Calculated properties

Compound	Case	Method	Remark	Activation barrier from the separately adsorbed reactants [eV]
reaction Ru(cymene)* + O* → Ru(cyclo[C(CH(CH2)(CH3))CHCHC(CH3)CHCH])* + OH* on Ru(10-15)	cymene: p-cymene	r2SCAN+rVV10//rev-vdW-DF2	the same calculation in rev-vdW-DF2 missed its lab check	1.62
CH3CH2C(O)CHCHCCH* + O* → CH3CHC(O)CHCHCCH* + OH* on Mo(110)	-	rev-vdW-DF2	this method missed its lab check; the barrier may be too low, as DFT didn't follow the whole path	1.61
conversion of surface-bound Al(CH3)3 and RhCl3 into surface-bound Al(CH3)3Cl and RhCl2 on Rh(111)	-	r2SCAN+rVV10//rev-vdW-DF2	the same calculation in rev-vdW-DF2 missed its lab check; close to its periodic image, so may depend on the cell's size; only an estimate, as no saddle converged; the slab's lower magnetic state isn't used; further bonds break past the saddle; the top lies below the separated reactants or products	0.56